Relaxed structures from a DFT study of Be on Si's site next to Sc on Si's site in SiC (P63mc)

They can include metastable forms and reference structures, such as a clean host or a free molecule. Learned potentials proposed many of the starting structures, and made any amorphous part.

A periodic cell (BeC200ScSi198, charge -1), relaxed in DD-r2SCAN (15.1% exact exchange):
400
Lattice="15.3472 0 0 -7.6736 13.291 0 0 0 20.0951" pbc="T T T"
Si 0.002 0 0.002
Si 3.069 0 0.001
Si 6.141 0.001 0
Si 9.212 0.002 0
Si 12.28 0.001 0
Si -1.533 2.659 0.001
Si 1.536 2.657 0.005
Si 4.602 2.656 0.004
Si 7.675 2.658 0.001
Si 10.745 2.659 -0.001
Si 0 5.316 0
Si 3.068 5.316 0
Si 6.137 5.315 -0.001
Si 1.534 7.975 -0.002
Si 3.071 10.634 -0.002
C 6.141 0 1.883
C 9.212 0 1.883
C 12.28 -0.001 1.883
C -1.533 2.656 1.885
C 1.537 2.654 1.893
C 4.6 2.653 1.891
C 7.674 2.657 1.884
C 10.744 2.657 1.884
C 0 5.314 1.885
C 3.067 5.314 1.884
C 6.135 5.312 1.882
C 9.207 5.312 1.88
C 12.278 5.314 1.882
C -1.534 7.97 1.876
C 1.534 7.973 1.883
C 4.601 7.973 1.881
C 7.669 7.97 1.877
C 10.742 7.97 1.877
C -3.066 10.632 1.88
C 0.007 10.633 1.875
C 3.072 10.632 1.882
C 6.138 10.63 1.88
C 9.207 10.63 1.882
C -7.671 13.287 1.888
C -4.605 13.287 1.885
Si 0 1.769 2.517
Si 3.069 1.76 2.528
Si 6.14 1.771 2.515
Si 9.209 1.771 2.514
Si 12.279 1.771 2.514
Si -1.535 4.428 2.514
Si 1.533 4.427 2.517
Si 4.6 4.426 2.514
Si 7.671 4.428 2.512
Si 10.742 4.429 2.511
Si -3.069 7.086 2.506
Si -0.001 7.087 2.512
Si 3.066 7.086 2.513
Si 6.133 7.084 2.508
Si 9.204 7.084 2.504
Si -4.603 9.742 2.501
Si -1.525 9.743 2.496
Si 1.538 9.746 2.51
Si 4.605 9.745 2.511
Si 7.671 9.741 2.505
Si -6.134 12.401 2.518
Si -3.069 12.407 2.51
Si 0.004 12.404 2.509
Si 3.072 12.404 2.513
Si 6.14 12.401 2.512
C 3.068 1.748 4.43
C 0 1.765 4.405
C 6.14 1.77 4.401
C 9.209 1.772 4.403
C 12.279 1.77 4.403
C -1.536 4.427 4.404
C 1.53 4.425 4.406
C 4.596 4.423 4.401
C 7.668 4.427 4.401
C 10.741 4.429 4.401
C -3.071 7.086 4.395
C -0.003 7.086 4.403
C 3.063 7.085 4.402
C 6.128 7.08 4.395
C 9.199 7.081 4.389
C -4.598 9.739 4.383
C -1.515 9.739 4.374
C 1.541 9.746 4.399
C 4.606 9.743 4.401
C 7.669 9.734 4.39
C -6.134 12.393 4.413
C -3.064 12.405 4.397
C 0.008 12.404 4.394
C 3.074 12.403 4.401
C 6.14 12.398 4.399
Si 9.213 -0.001 5.025
Si -1.533 2.654 5.029
Si 1.533 2.651 5.033
Si 4.603 2.651 5.029
Si 7.672 2.656 5.027
Si 10.744 2.657 5.026
Si -0.004 5.315 5.029
Si 3.063 5.312 5.027
Si 6.13 5.309 5.022
Si 9.202 5.313 5.021
Si 12.276 5.315 5.022
Si -1.538 7.978 5.017
Si 1.531 7.976 5.025
Si 4.598 7.97 5.022
Si 7.661 7.962 5.012
Si 10.733 7.967 5.002
Si -3.044 10.626 4.974
Si 0.008 10.634 5.02
Si 3.074 10.632 5.024
Si 6.142 10.626 5.022
Si 9.206 10.612 5.005
Si -1.525 13.288 5.023
Si 4.608 13.288 5.025
Si 7.674 13.282 5.026
Si -4.598 13.259 5.07
C -3.007 10.611 6.817
C 9.22 0.002 6.905
C -1.532 2.655 6.911
C 1.535 2.653 6.907
C 4.598 2.654 6.901
C 7.673 2.658 6.909
C 10.746 2.66 6.908
C -0.011 5.322 6.913
C 3.058 5.314 6.91
C 6.124 5.307 6.903
C 9.2 5.313 6.904
C 12.274 5.318 6.904
C -1.549 7.984 6.908
C 1.524 7.979 6.909
C 4.592 7.97 6.905
C 7.647 7.951 6.892
C 10.721 7.962 6.877
C 0.014 10.638 6.898
C 3.08 10.634 6.907
C 6.149 10.625 6.908
C 9.203 10.587 6.878
C -1.515 13.287 6.891
C 4.611 13.289 6.906
C 7.675 13.276 6.899
C -4.59 13.222 7.015
Si 7.685 0.885 7.544
Si 10.752 0.886 7.538
Si 13.82 0.879 7.543
Si -0.001 3.548 7.546
Si 3.067 3.537 7.543
Si 6.133 3.538 7.545
Si 9.208 3.543 7.538
Si 12.281 3.546 7.538
Si -1.55 6.222 7.535
Si 1.525 6.208 7.539
Si 4.593 6.198 7.538
Si 7.655 6.186 7.534
Si 10.735 6.2 7.526
Si 9.175 8.82 7.521
Si -3.106 8.881 7.477
Si -0.011 8.878 7.533
Si 3.061 8.864 7.536
Si 6.127 8.852 7.534
Si -4.548 11.343 7.491
Si 1.546 11.523 7.54
Si 4.618 11.518 7.537
Si 7.698 11.506 7.527
Si 1.515 0.884 7.566
Si 4.653 0.89 7.557
Si -1.516 11.524 7.561
C -3.35 9.099 9.33
C -4.351 10.762 9.316
C 1.435 0.95 9.395
C 7.73 0.911 9.43
C 10.765 0.897 9.427
C 13.807 0.882 9.431
C 4.766 0.966 9.386
C -0.019 3.595 9.432
C 3.067 3.55 9.428
C 6.144 3.563 9.431
C 9.218 3.556 9.426
C 12.285 3.563 9.427
C 1.518 6.225 9.427
C 4.589 6.206 9.427
C 7.647 6.176 9.423
C 10.733 6.21 9.417
C -1.592 6.305 9.426
C 9.101 8.75 9.411
C -0.028 8.906 9.423
C 3.05 8.87 9.426
C 6.11 8.855 9.424
C 1.574 11.532 9.428
C 4.639 11.521 9.427
C 7.76 11.503 9.42
C -1.471 11.571 9.418
Sc -4.516 13.006 9.897
Si 0.016 0.011 10.048
Si 6.196 0.015 10.044
Si 9.236 0.014 10.049
Si 12.288 0.005 10.05
Si -1.53 2.667 10.047
Si 1.525 2.661 10.045
Si 4.614 2.657 10.048
Si 7.681 2.671 10.047
Si 10.752 2.669 10.047
Si -3.083 5.341 10.047
Si 3.054 5.319 10.047
Si 9.197 5.32 10.045
Si -0.03 5.37 10.049
Si 1.509 7.996 10.048
Si 4.578 7.977 10.048
Si 10.666 7.976 10.038
Si 3.09 10.642 10.049
Si 6.175 10.628 10.046
Si 0.004 10.688 10.047
Si 6.122 5.31 10.051
Si 7.605 7.925 10.053
Si -1.589 8.113 10.06
Si 9.244 10.469 10.056
Be -2.845 10.755 10.219
C 6.156 0.015 11.942
C 9.223 0.01 11.936
C 12.286 0.004 11.935
C -1.533 2.665 11.932
C 1.532 2.667 11.933
C 4.603 2.664 11.936
C 7.677 2.67 11.934
C 10.748 2.668 11.932
C -3.074 5.331 11.93
C -0.014 5.34 11.93
C 3.06 5.324 11.932
C 6.129 5.32 11.936
C 9.204 5.325 11.93
C -1.56 8.021 11.928
C 1.523 7.99 11.93
C 4.594 7.979 11.933
C 7.656 7.968 11.937
C 10.733 7.987 11.921
C -6.123 10.618 11.93
C 3.081 10.64 11.933
C 6.153 10.634 11.93
C 0.014 10.652 11.939
C -7.667 13.289 11.936
C -3.04 10.661 11.994
C -4.591 13.283 12.041
Si 0.006 1.773 12.557
Si 3.07 1.755 12.555
Si 6.139 1.777 12.56
Si 9.211 1.781 12.559
Si 12.282 1.778 12.559
Si -1.54 4.44 12.556
Si 1.525 4.436 12.555
Si 4.595 4.428 12.561
Si 7.669 4.437 12.56
Si 10.741 4.44 12.557
Si -3.082 7.108 12.553
Si -0.017 7.113 12.55
Si 3.057 7.095 12.558
Si 6.126 7.087 12.567
Si 9.203 7.098 12.559
Si 7.683 9.745 12.561
Si -4.559 9.773 12.554
Si -1.542 9.796 12.577
Si 1.536 9.764 12.559
Si 4.61 9.752 12.558
Si -6.117 12.408 12.565
Si -3.058 12.406 12.588
Si 0.007 12.421 12.565
Si 3.077 12.413 12.562
Si 6.15 12.409 12.56
C -1.537 4.436 14.448
C 1.528 4.439 14.448
C 10.742 4.437 14.449
C -3.071 7.099 14.446
C -0.007 7.099 14.444
C 3.064 7.094 14.45
C 9.207 7.094 14.45
C 4.609 9.751 14.45
C 0.001 1.774 14.452
C 3.068 1.789 14.461
C 6.14 1.782 14.457
C 9.211 1.78 14.452
C 12.279 1.777 14.451
C 4.6 4.437 14.453
C 7.672 4.437 14.452
C 6.134 7.091 14.456
C 7.676 9.747 14.452
C -4.6 9.751 14.458
C -1.519 9.753 14.472
C 1.541 9.755 14.452
C -6.146 12.397 14.465
C -3.052 12.417 14.488
C 0.008 12.414 14.46
C 3.074 12.411 14.454
C 6.14 12.407 14.452
Si 0.004 -0.001 15.073
Si 3.073 0.006 15.064
Si 6.144 0.009 15.082
Si 9.212 0.007 15.072
Si 12.282 0.004 15.07
Si -1.532 2.662 15.069
Si 1.537 2.664 15.07
Si 4.601 2.663 15.073
Si 7.672 2.664 15.071
Si 10.744 2.664 15.069
Si -3.07 5.325 15.066
Si -0.003 5.325 15.065
Si 3.065 5.321 15.068
Si 6.134 5.319 15.071
Si 9.207 5.322 15.069
Si -4.605 7.986 15.07
Si -1.535 7.987 15.073
Si 1.531 7.983 15.066
Si 4.601 7.979 15.07
Si 7.672 7.977 15.07
Si -6.134 10.633 15.074
Si -3.061 10.642 15.075
Si 0.006 10.641 15.077
Si 3.074 10.638 15.07
Si 6.143 10.636 15.069
C 0 0.003 16.96
C 3.068 0.004 16.96
C 6.146 0.007 16.968
C 9.213 0.006 16.958
C 12.281 0.004 16.956
C -1.534 2.662 16.956
C 1.533 2.663 16.959
C 4.605 2.662 16.961
C 7.675 2.663 16.958
C 10.745 2.662 16.955
C -3.07 5.32 16.953
C -0.001 5.321 16.953
C 3.067 5.319 16.956
C 6.137 5.318 16.957
C 9.208 5.319 16.955
C -4.604 7.976 16.957
C -1.536 7.976 16.959
C 1.533 7.978 16.953
C 4.602 7.977 16.955
C 7.673 7.976 16.956
C -6.138 10.633 16.961
C -3.067 10.635 16.964
C 0.005 10.639 16.962
C 3.073 10.636 16.956
C 6.141 10.635 16.955
Si 1.536 0.889 17.585
Si 4.604 0.888 17.585
Si 7.677 0.89 17.588
Si 10.746 0.89 17.583
Si 13.815 0.889 17.585
Si 0.001 3.548 17.584
Si 3.069 3.546 17.585
Si 6.138 3.545 17.586
Si 9.209 3.547 17.582
Si 12.279 3.548 17.581
Si -1.535 6.205 17.582
Si 1.533 6.205 17.581
Si 4.602 6.204 17.582
Si 7.673 6.203 17.582
Si 10.743 6.205 17.581
Si -3.07 8.864 17.584
Si 0 8.865 17.582
Si 3.068 8.864 17.581
Si 6.138 8.862 17.581
Si 9.209 8.862 17.584
Si -4.603 11.523 17.583
Si -1.533 11.524 17.585
Si 1.539 11.524 17.584
Si 4.607 11.522 17.582
Si 7.676 11.521 17.584
C 1.535 0.887 19.477
C 4.604 0.886 19.478
C 7.677 0.888 19.478
C 10.746 0.888 19.474
C 13.814 0.887 19.476
C 0.001 3.545 19.477
C 3.069 3.544 19.477
C 6.138 3.543 19.478
C 9.209 3.544 19.473
C 12.279 3.545 19.473
C -1.535 6.201 19.472
C 1.534 6.203 19.473
C 4.603 6.202 19.474
C 7.672 6.201 19.472
C 10.743 6.201 19.472
C -3.07 8.86 19.474
C 0 8.861 19.472
C 3.068 8.862 19.473
C 6.137 8.861 19.472
C 9.207 8.859 19.474
C -4.604 11.52 19.476
C -1.532 11.52 19.475
C 1.539 11.522 19.474
C 4.606 11.52 19.473
C 7.674 11.52 19.475
Si -3.069 5.316 20.093
Si 9.208 5.315 20.092
Si -4.604 7.973 20.09
Si -1.534 7.973 20.09
Si 4.602 7.975 20.092
Si 7.672 7.973 20.09
Si -6.139 10.633 20.093
Si -3.068 10.634 20.092
Si 0.004 10.635 20.09
Si 6.139 10.633 20.092

A periodic cell (BeC200ScSi198, charge -2, net moment 1 μB), relaxed in DD-r2SCAN (15.1% exact exchange):
400
Lattice="15.3472 0 0 -7.6736 13.291 0 0 0 20.0951" pbc="T T T"
Si -0.001 0.003 0.005
Si 3.068 0.001 0.001
Si 6.138 0.001 0
Si 9.208 0 -0.002
Si 12.278 0.002 0.003
Si -1.535 2.659 0.007
Si 1.532 2.659 0.007
Si 4.603 2.659 0.002
Si 7.673 2.659 0
Si 10.745 2.658 0.003
Si -3.068 5.315 0.005
Si -0.002 5.315 0.007
Si 3.068 5.316 0.005
Si 6.138 5.317 0.001
Si 9.208 5.316 0.001
Si -4.605 7.974 0.001
Si -1.535 7.974 0.001
Si 1.534 7.974 0.002
Si 4.603 7.975 0.001
Si 7.673 7.975 0.001
Si -6.14 10.633 0.001
Si -3.071 10.633 0
Si -0.001 10.633 0
Si 3.069 10.633 0
Si 6.138 10.634 0.001
C -0.001 0.003 1.887
C 3.069 0 1.879
C 6.137 0 1.881
C 9.206 -0.001 1.878
C 12.277 0.002 1.884
C -1.535 2.659 1.887
C 1.531 2.658 1.887
C 4.603 2.659 1.881
C 7.672 2.659 1.88
C 10.743 2.657 1.884
C -3.068 5.315 1.887
C -0.003 5.315 1.887
C 3.067 5.316 1.885
C 6.137 5.316 1.883
C 9.207 5.316 1.883
C -4.606 7.975 1.882
C -1.536 7.975 1.879
C 1.534 7.974 1.881
C 4.603 7.974 1.883
C 7.672 7.975 1.883
C -6.14 10.632 1.882
C -3.071 10.633 1.881
C -0.002 10.633 1.881
C 3.068 10.632 1.88
C 6.138 10.633 1.883
Si -0.005 1.778 2.536
Si 3.066 1.773 2.518
Si 6.136 1.772 2.513
Si 9.207 1.771 2.511
Si 12.282 1.775 2.528
Si -1.533 4.425 2.536
Si 1.531 4.429 2.528
Si 4.601 4.43 2.517
Si 7.672 4.43 2.514
Si 10.743 4.43 2.517
Si -3.069 7.088 2.514
Si -0.002 7.087 2.518
Si 3.067 7.087 2.517
Si 6.137 7.088 2.515
Si 9.208 7.088 2.514
Si -4.605 9.747 2.513
Si -1.536 9.745 2.514
Si 1.533 9.745 2.513
Si 4.603 9.747 2.514
Si 7.672 9.747 2.514
Si -6.139 12.407 2.514
Si -3.072 12.406 2.514
Si -0.002 12.405 2.512
Si 3.067 12.405 2.511
Si 6.138 12.406 2.517
C -0.006 1.776 4.42
C 3.07 1.77 4.394
C 6.137 1.771 4.398
C 9.201 1.769 4.393
C 12.28 1.774 4.412
C -1.535 4.424 4.42
C 1.532 4.43 4.406
C 4.602 4.43 4.402
C 7.672 4.43 4.402
C 10.74 4.43 4.4
C -3.071 7.092 4.396
C -0.002 7.091 4.394
C 3.067 7.088 4.402
C 6.137 7.088 4.403
C 9.207 7.088 4.402
C -4.605 9.747 4.399
C -1.537 9.747 4.4
C 1.532 9.747 4.398
C 4.602 9.746 4.402
C 7.672 9.747 4.402
C -6.137 12.403 4.396
C -3.071 12.404 4.4
C -0.004 12.404 4.398
C 3.063 12.402 4.393
C 6.137 12.404 4.4
Si 0.003 0.004 5.025
Si 3.067 0.005 5.028
Si 6.136 0 5.023
Si 12.27 0 5.021
Si 4.598 2.654 5.027
Si 7.67 2.655 5.023
Si 10.739 2.653 5.021
Si -3.065 5.319 5.025
Si 3.06 5.312 5.032
Si 6.135 5.314 5.026
Si 9.209 5.314 5.027
Si -4.603 7.975 5.024
Si -1.532 7.972 5.028
Si 1.528 7.972 5.027
Si 4.599 7.973 5.026
Si 7.672 7.975 5.025
Si -6.139 10.635 5.024
Si -3.07 10.633 5.024
Si -0.003 10.631 5.023
Si 3.065 10.632 5.023
Si 6.137 10.636 5.027
Si 1.531 13.29 5.021
Si -1.529 2.662 5.115
Si 1.531 2.66 5.068
Si 0 5.313 5.068
C 1.559 2.646 6.901
C 4.61 2.659 6.905
C 7.666 2.657 6.903
C 10.714 2.653 6.889
C -3.075 5.332 6.891
C 0.001 5.345 6.901
C 3.068 5.316 6.91
C 6.137 5.317 6.908
C 9.205 5.317 6.909
C -4.607 7.978 6.904
C -1.542 7.979 6.909
C 1.538 7.981 6.905
C 4.603 7.974 6.908
C 7.672 7.975 6.907
C -6.138 10.629 6.904
C -3.072 10.632 6.906
C -0.004 10.632 6.905
C 3.064 10.628 6.903
C 6.137 10.631 6.909
C -7.664 13.279 6.891
C -4.605 13.283 6.909
C -1.538 13.289 6.905
C 1.528 13.288 6.903
C 4.584 13.27 6.889
C 13.787 2.645 6.991
Si 1.526 0.922 7.52
Si 4.597 0.888 7.53
Si 7.669 0.886 7.532
Si 10.742 0.886 7.526
Si 13.807 0.853 7.517
Si 3.04 3.529 7.521
Si 6.133 3.541 7.532
Si 9.199 3.54 7.536
Be 0.038 3.567 7.474
Si 12.246 3.557 7.517
Si -1.508 6.178 7.52
Si 1.506 6.186 7.521
Si 4.595 6.198 7.534
Si 7.672 6.201 7.535
Si 10.747 6.205 7.536
Si -3.069 8.859 7.533
Si -0.003 8.854 7.53
Si 3.063 8.858 7.532
Si 6.136 8.861 7.535
Si 9.209 8.862 7.534
Si -4.606 11.522 7.533
Si -1.538 11.518 7.532
Si 1.532 11.517 7.532
Si 4.595 11.514 7.536
Si 7.677 11.522 7.536
C 13.808 0.66 9.35
C 0.328 3.734 9.318
C 12.079 3.655 9.35
C 1.531 0.884 9.425
C 4.604 0.883 9.425
C 7.668 0.884 9.425
C 10.74 0.885 9.419
C 3.119 3.549 9.422
C 6.139 3.545 9.425
C 9.165 3.542 9.426
C -1.539 6.202 9.425
C 1.563 6.244 9.422
C 4.609 6.206 9.425
C 7.669 6.205 9.426
C 10.722 6.24 9.426
C -3.072 8.865 9.426
C -0.003 8.863 9.425
C 3.07 8.861 9.425
C 6.138 8.857 9.426
C 9.207 8.86 9.425
C -4.603 11.516 9.426
C -1.537 11.519 9.425
C 1.53 11.517 9.425
C 4.58 11.484 9.426
C 7.695 11.483 9.426
Sc -1.44 2.714 9.762
Si 3.064 -0.001 10.041
Si 9.21 0.002 10.04
Si 4.62 2.656 10.045
Si 7.66 2.658 10.045
Si 10.718 2.673 10.032
Si 3.075 5.32 10.038
Si 6.138 5.317 10.042
Si 9.205 5.317 10.039
Si 12.247 5.331 10.033
Si -4.612 7.986 10.045
Si -1.539 7.971 10.041
Si 1.54 7.99 10.045
Si 4.603 7.975 10.042
Si 7.673 7.975 10.043
Si -6.133 10.622 10.045
Si -3.07 10.633 10.044
Si -0.003 10.633 10.043
Si 3.062 10.623 10.045
Si 6.137 10.63 10.039
Si -1.537 13.29 10.043
Si 4.604 13.263 10.031
Si 7.67 13.258 10.033
Si 1.603 2.657 10.052
Si 0.032 5.377 10.052
C 3.071 -0.001 11.932
C 6.139 0 11.932
C 9.208 0.001 11.929
C 12.278 -0.001 11.926
C 1.549 2.655 11.941
C 4.61 2.656 11.935
C 7.672 2.656 11.934
C 10.741 2.66 11.926
C -3.072 5.322 11.929
C 0.004 5.332 11.941
C 3.071 5.318 11.929
C 6.139 5.316 11.931
C 9.208 5.317 11.929
C -4.605 7.979 11.934
C -1.535 7.978 11.932
C 1.535 7.982 11.935
C 4.604 7.976 11.931
C 7.674 7.975 11.931
C -6.136 10.631 11.934
C -3.069 10.634 11.932
C -0.001 10.634 11.932
C 3.066 10.634 11.934
C 6.139 10.633 11.929
C -7.671 13.287 11.929
C -1.52 2.668 11.998
Si 12.303 1.787 12.536
Si -0.011 1.781 12.552
Si 3.073 1.77 12.564
Si 6.141 1.772 12.561
Si 9.215 1.775 12.554
Si -1.533 4.417 12.552
Si 1.534 4.431 12.554
Si 4.604 4.43 12.556
Si 7.675 4.43 12.555
Si 10.748 4.429 12.551
Si -3.07 7.086 12.556
Si 0 7.093 12.564
Si 3.068 7.09 12.556
Si 6.139 7.089 12.555
Si 9.21 7.088 12.555
Si -4.604 9.748 12.56
Si -1.535 9.747 12.557
Si 4.604 9.75 12.555
Si 7.673 9.749 12.555
Si 1.535 9.75 12.561
Si -6.142 12.407 12.556
Si -3.07 12.405 12.557
Si 0.002 12.407 12.556
Si 3.075 12.41 12.554
Si 6.139 12.411 12.551
C 9.208 1.773 14.449
C 12.272 1.769 14.449
C 7.674 4.431 14.449
C 10.744 4.431 14.449
C 6.139 7.089 14.449
C 9.208 7.089 14.45
C 4.604 9.748 14.449
C 7.674 9.748 14.45
C 0.001 12.406 14.45
C 3.069 12.406 14.449
C 6.14 12.407 14.449
C 0.012 1.767 14.458
C 3.075 1.771 14.456
C 6.14 1.772 14.453
C -1.534 4.445 14.458
C 1.535 4.431 14.451
C 4.604 4.431 14.45
C -3.07 7.092 14.451
C 0.001 7.095 14.456
C 3.069 7.09 14.45
C -4.604 9.748 14.453
C -1.535 9.749 14.451
C 1.535 9.749 14.453
C -6.137 12.404 14.451
C -3.068 12.405 14.451
Si 0.002 0.003 15.07
Si 3.07 0 15.071
Si 6.14 0 15.069
Si 9.21 0.002 15.067
Si 12.278 0.006 15.066
Si -1.533 2.66 15.054
Si 1.535 2.656 15.071
Si 4.605 2.658 15.071
Si 7.676 2.658 15.068
Si 10.747 2.657 15.066
Si -3.067 5.318 15.07
Si -0.002 5.319 15.071
Si 3.068 5.316 15.069
Si 6.139 5.317 15.068
Si 9.211 5.316 15.067
Si -4.603 7.975 15.069
Si -1.535 7.976 15.071
Si 1.535 7.977 15.071
Si 4.604 7.976 15.068
Si 7.674 7.976 15.068
Si -6.139 10.634 15.069
Si -3.069 10.634 15.07
Si 0 10.634 15.069
Si 3.07 10.636 15.068
Si 6.139 10.637 15.067
C 0 -0.001 16.958
C 3.069 0 16.956
C 6.139 0 16.955
C 9.209 0.001 16.954
C 12.278 0 16.955
C -1.534 2.659 16.951
C 1.537 2.66 16.958
C 4.605 2.66 16.957
C 7.674 2.659 16.955
C 10.743 2.66 16.955
C -3.071 5.318 16.958
C 0.002 5.318 16.958
C 3.07 5.317 16.956
C 6.139 5.317 16.954
C 9.208 5.317 16.955
C -4.605 7.975 16.956
C -1.535 7.975 16.956
C 1.536 7.976 16.957
C 4.604 7.975 16.954
C 7.673 7.975 16.954
C -6.14 10.633 16.956
C -3.07 10.633 16.955
C 0 10.634 16.955
C 3.07 10.634 16.955
C 6.139 10.633 16.955
Si 1.533 0.888 17.585
Si 4.604 0.887 17.584
Si 7.674 0.887 17.582
Si 10.745 0.888 17.582
Si 13.813 0.889 17.582
Si -0.001 3.544 17.584
Si 3.068 3.545 17.586
Si 6.139 3.545 17.583
Si 9.21 3.545 17.583
Si 12.28 3.544 17.582
Si -1.535 6.202 17.585
Si 1.534 6.202 17.586
Si 4.604 6.203 17.583
Si 7.674 6.203 17.583
Si 10.744 6.202 17.585
Si -3.07 8.861 17.584
Si 0 8.861 17.584
Si 3.07 8.862 17.583
Si 6.139 8.862 17.583
Si 9.208 8.861 17.583
Si -4.605 11.519 17.584
Si -1.535 11.519 17.583
Si 1.535 11.52 17.582
Si 4.605 11.521 17.583
Si 7.673 11.521 17.585
C 1.534 0.887 19.475
C 4.604 0.887 19.472
C 7.673 0.887 19.472
C 10.743 0.887 19.473
C 13.812 0.888 19.474
C -0.001 3.544 19.475
C 3.068 3.545 19.476
C 6.138 3.545 19.472
C 9.208 3.545 19.474
C 12.278 3.544 19.474
C -1.535 6.202 19.475
C 1.534 6.202 19.476
C 4.603 6.203 19.474
C 7.673 6.203 19.473
C 10.743 6.202 19.475
C -3.071 8.861 19.473
C 0 8.861 19.472
C 3.069 8.861 19.472
C 6.138 8.861 19.473
C 9.207 8.861 19.473
C -4.605 11.519 19.473
C -1.536 11.519 19.472
C 1.534 11.519 19.472
C 4.604 11.52 19.474
C 7.673 11.52 19.475
